Calculated properties

amorphous Si<sub>3</sub>N<sub>4</sub> surface with 4.3 NH<sub>2</sub> nm⁻² and 4.3 NH nm⁻², reaction N-H* + Hf(NMe2)4 → N-Hf(NMe2)3* + HNMe2 (Hf(NMe2)4 = tetrakis(dimethylamido)hafnium) at a full inhibitor layer of pivalic acid (bound by tBuCOOH + NH2* → C5H9O2* + NH3; 3.4 per nm²), 10 Pa gas pressure, 1.16 nm² cell by transition-state theory on ωB97M-V//r2SCAN+rVV10 (remark: not checked against measurements; from a constrained structure, not a true saddle; its edge-sharing tetrahedra may be unusually reactive; one patch of a glass that a learned potential made; the slab has a lower form; with estimated vibrations) => log10 of the rate constant of the reaction from the adsorbed state in s⁻¹ (250 °C) -77.3
a-HfO<sub>2</sub> with an OH site density of 6.7 sites/nm², reaction BuSH → SBu* + H* (by S-H scission; BuSH = butanethiol), 10 Pa gas pressure, 1.19 nm² cell by transition-state theory on ωB97M-V//r2SCAN+rVV10 (remark: r2SCAN+rVV10 missed its lab check on sticking probabilities; one patch of a glass that a learned potential made; with estimated vibrations) => log10 of the rate constant of the reaction from the adsorbed state in s⁻¹ (250 °C) 9.2
bare Ru(0001) surface, reaction Ru(cymene)(chd) → Ru(cymene)* + chd* (Ru(cymene)(chd) = (1,3-cyclohexadiene)(p-cymene)ruthenium) at a full inhibitor layer of butanethiol (bound by BuSH → C4H9S* + ½ H2; 5.7 per nm²), 10 Pa gas pressure, 1.57 nm² cell by transition-state theory on rev-vdW-DF2//r2SCAN+rVV10 (remark: not checked against measurements; a surface atom is drawn up, over an unknown barrier; from a constrained structure, not a true saddle; its electronic state is in doubt; with estimated vibrations) => log10 of the rate constant of the reaction from the adsorbed state in s⁻¹ (250 °C) -69.3
bare W(110) surface, reaction [C5H4N]* + Ru(tmm)(CO)3 → [C5H4N]Ru(tmm)(CO)2* + CO (Ru(tmm)(CO)3 = tricarbonyl(trimethylenemethane)ruthenium) at a full inhibitor layer of pyridine (bound by pyridine → C5H4N* + ½ H2; 4.7 per nm²), less one molecule per cell,, 10 Pa gas pressure, 1.48 nm² cell by transition-state theory on rev-vdW-DF2//r2SCAN+rVV10 (remark: not checked against measurements; a structure isn't fully relaxed; an upper limit; from a constrained structure, not a true saddle; the true top may be higher; with estimated vibrations) => log10 of the rate constant of the reaction from the adsorbed state in s⁻¹ (250 °C) -0.5